1. MgZn2HgS4 (space group I-4): PET-MAD-S 1.6+D3(BJ) (machine-learned potential) C44 34.58 GPa, Poisson's ratio (Voigt–Reuss–Hill average) 0.344, polycrystalline longitudinal sound velocity 4.608 km/s, v_t (polycrystal) 2.247 km/s, Debye temperature derived from elastic moduli 270.4 K
2. Hf4NiSb (hafnium nickel antimonide) (space group P4/mcc): SevenNet-0 (machine-learned potential) C44 23.84 GPa, Poisson's ratio (Voigt–Reuss–Hill average) 0.413, polycrystalline longitudinal sound velocity 3.630 km/s, v_t (polycrystal) 1.396 km/s, Debye temperature derived from elastic moduli 172.9 K